First-principles data

wz-ZnO(10-10) surface, modified from bare by replacing O with 2 Cl (4.5 nm⁻²), recoil ejection of ZnCl from the surface, single trajectory, E_recoil = 9.182 eV, ZnCl with its bridging ligands kicked collectively along the outward normal, 1 Zn–O + 2 Zn–Cl + 1 Cl–Zn bonds to the surface, Zn depth 1.23 Å below the top atom, cell area 1.34 nm², 0 K, leaving fragment = kicked atoms + ligands still attached − any lost | r²SCAN molecular dynamics (remark: may be off, as the trajectory didn't conserve energy well) | total on-site magnetic moment of the departing fragment's atoms at 108.59 fs 0.00 μB | total on-site magnetic moment of the departing fragment's atoms at 135.1 fs 0.00 μB | total on-site magnetic moment of the departing fragment's atoms at 186.58 fs 0.00 μB | total on-site magnetic moment of the departing fragment's atoms at 240.42 fs 0.00 μB | total on-site magnetic moment of the departing fragment's atoms at 303.41 fs 0.00 μB
initially bare Al(111), then modified (added Br: 10.9 per nm²), recoil ejection of AlBr2 from the surface, kick along the outward normal to the group AlBr2 as a whole, which has 2 Al-Br bonds to the surface and whose Al lies 2.06 Å below the highest atom, 0.83 nm² cell at 0 K, one trajectory after a recoil of 1.834 eV, the departing fragment being the kicked atoms with any ligands that hung on them, less any that have broken away | r²SCAN molecular dynamics (remark: may be off, as the trajectory didn't conserve energy well) | total on-site magnetic moment of the departing fragment's atoms at 39.03 fs 0.00 μB | total on-site magnetic moment of the departing fragment's atoms at 89.67 fs 0.00 μB | total on-site magnetic moment of the departing fragment's atoms at 179.27 fs 0.00 μB | total on-site magnetic moment of the departing fragment's atoms at 522.1 fs 0.00 μB | total on-site magnetic moment of the departing fragment's atoms at 1133.74 fs 0.00 μB | total on-site magnetic moment of the departing fragment's atoms at 1285.68 fs 0.00 μB
rearranged form of bare monoclinic ZrO2(001), recoil ejection of Zr from the surface, kick along the outward normal to the Zr atom, which has 5 Zr-O bonds to the surface and lies 0.92 Å below the highest atom, 1.07 nm² cell at 0 K, one trajectory after a recoil of 12.57 eV, the departing fragment being the kicked atoms with any ligands that hung on them, less any that have broken away | r²SCAN molecular dynamics (remark: may be off, as the trajectory didn't conserve energy well) | total on-site magnetic moment of the departing fragment's atoms at 10.17 fs 0.00 μB | total on-site magnetic moment of the departing fragment's atoms at 22.06 fs 0.00 μB | total on-site magnetic moment of the departing fragment's atoms at 35.79 fs 0.00 μB | total on-site magnetic moment of the departing fragment's atoms at 48.92 fs 0.00 μB | total on-site magnetic moment of the departing fragment's atoms at 66.3 fs 0.00 μB | total on-site magnetic moment of the departing fragment's atoms at 86.32 fs 0.00 μB
HfO2(-111) (monoclinic), bare then modified, O ⟶ 2 Cl at 0.8 nm⁻², recoil ejection of Hf from the surface, kick along the outward normal to the Hf atom, which has 5 Hf-O and 2 Hf-Cl bonds to the surface and lies 1.77 Å below the highest atom, 1.31 nm² cell at 0 K, one trajectory after a recoil of 25.53 eV, the departing fragment being the kicked atoms with any ligands that hung on them, less any that have broken away | r²SCAN molecular dynamics | total on-site magnetic moment of the departing fragment's atoms at 107.06 fs 0.00 μB | total on-site magnetic moment of the departing fragment's atoms at 143.96 fs 0.00 μB | total on-site magnetic moment of the departing fragment's atoms at 184.58 fs 0.00 μB